[DFT (LDA)] WNi6Sn [P4/mmm]: electronic density of states near the Fermi level (within about 0.2 eV) = 0.961 states/eV per atom
[LAK] CsNaO2Cl [Cm]: electronic density of states near the Fermi level (within about 0.2 eV) = 1.558 states/eV per atom